Computed values

According to DFT-HSE06, Cd4Zn3S6Se (R3m) (+0.5% biaxial strain in the (0001) plane) has a lattice strain perpendicular to the (0001) planes of -0.362 %.
According to DFT-PBEsol, In3Al3P5Sb (#156) has a volume per atom of 24.1 A^3/atom.